DFT results

| Formula | Case | Method | Remark | min. Al-Ru bond distance [Å] | Maximum Al–Ru bond length [Å] | Al-Al bond length (min) [Å] | Al-Al bond length (max) [Å] | Aluminum–indium bond distance to the adsorbate [Å] |
|---|---|---|---|---|---|---|---|---|
| bare RuAl (110) substrate | surface Al atom (bonded to 6 Ru and 3 Al, and to In of the adsorbate; level with the adsorbate-free surface's top heavy atom; one of 2 alike) beside reacted InMe3 (split into CH3In (on Al and Ru) and 2 × CH3 (on Al and Ru)), adsorbed at an areal density of 1.00/nm² | r2SCAN+rVV10 | other products may be lower | 2.52 | 2.61 | 2.89 | 2.98 | 3.02 |